DFT results

Task: estimate the r2SCAN result for Ni3AgO (space group Pm-3m).
Answer: colour CIELAB (L*) 70, colour CIELAB (a*) 2, colour CIELAB (b*) -2 and colour CIELAB (C*) 3

Task: estimate the r2SCAN result for Ca2Rh5GaSi2 (space group P4/mbm).
Answer: colour CIELAB (L*) 77, colour CIELAB (a*) -1, colour CIELAB (b*) 8 and colour CIELAB (C*) 8

Q: What does r2SCAN give for SrGa5 (space group I4/mmm)?
A: The colour CIELAB (L*) is 82, the colour CIELAB (a*) is 1, the colour CIELAB (b*) is 1 and the colour CIELAB (C*) is 1.

Task: estimate the r2SCAN result for YGa6Al (space group P4/mmm).
Answer: colour CIELAB (L*) 93, colour CIELAB (a*) 0.00, colour CIELAB (b*) 0.00 and colour CIELAB (C*) 1